First-principles data

| Compound | Symmetry | System | Theory | Remark | Work function [eV] |
|---|---|---|---|---|---|
| PdAuAg4(1 0 0) surface | C2/m | thickness t = 17.0 Å | hybrid DFT (HSE06) | - | 4.08 |
| Hf4CN3(1 1 0) surface | P4/mmm | thickness t = 9.1 Å | hybrid DFT (HSE06) | - | 2.10 |
| Nb6PtGa(1 0 0) surface | I4/mmm | thickness t = 9.5 Å | DFT-PBEsol | - | 4.67 |
| CaRu4Sn6(0 0 1) surface | I-42m | thickness t = 9.8 Å | rMS-RPBEl | - | 4.48 |
| Y3Sb2Se(11-20) surface | P-3m1 | thickness t = 8.5 Å | HISS+SOC | - | 3.45 |
| FrAlGe(1 0 0) surface | P4/nmm | thickness t = 10.8 Å | DFT (r2SCAN) | - | 2.42 |
| CrCo5(0 1 0) surface | Cm | thickness t = 3.7 Å | DFT-PBEsol | doubtful | 4.51 |
| NiCuS4 | C2/c | sheet, layer number N = 1 | DFT (r2SCAN) | - | 5.11 |
| RhTeS2(11-20) surface | R-3m | thickness t = 3.5 Å | r2SCAN+D3(BJ)-ATM+SOC | - | 5.15 |
| NiFe | I41/amd | (001) surface, 12.4 Å film | HSE12s | doubtful | 4.12 |
| NbCoB2(0 1 0) surface | Pnma | thickness t = 7.9 Å | DFT-PBEsol | - | 4.56 |
| TiTa | Cmmm | (010) surface, 8.0 Å film | DFT-PBEsol | - | 3.34 |